Crystal & Symmetry & Case & Functional & Computed HOMO-LUMO gap [eV] \\
\hline
Hg7SeTe6 & Cm & neutral Hg-on-Te antisite (site 4 of 6), 42-atom cell & DFT-PBEsol & 0.000 \\